Simulation summary

According to PBEsol, an atomically thin sheet of niobium diselenide (in-plane strain: +2.4%, biaxial) has a mean distance to the nearest neighbour of 2.607 Å, a height between the outermost atoms of 3.290 Å, a shortest distance from Nb to its first shell of neighbours of 2.607 Å and a longest distance from Nb to its first shell of neighbours of 2.607 Å. At the PBEsol level, orthorhombic SnSi2C3 (Cmc21) shows a hole mass (harmonic mean over directions) of 0.628 m_e, a shear modulus (Hill average) of 144.7 GPa, a Young's modulus (Hill average) of 346.6 GPa, a Poisson's ratio (Hill average) of 0.198 and a Vickers hardness (empirical estimate) of 21.84 GPa.